Computed values

crystal  case  theory  lowest Wiberg bond order from Nb to the ligand's phosphoryl O  highest Wiberg bond order from Nb to the ligand's phosphoryl O  Wiberg bond index (WBI) of the Nb–oxo bond  Wiberg bond index (WBI) between Nb and the hydroxo ligand  smallest Nb–O(water) Wiberg bond index (WBI)  largest Nb–O(water) Wiberg bond index
[NbO(C2H6O7P2)(OH)(H2O)2] species in an aqueous medium  distorted octahedral, singlet, ligand bound by 2 phosphoryl O, protonated at alcohol O and phosphoryl O ×2; ligand, in any protonation state: 1-hydroxyethane-1,1-diphosphonate  ωB97M-V/SMD//B3LYP-D4 with no outer waters  0.49  0.63  1.89  0.95  0.19  0.34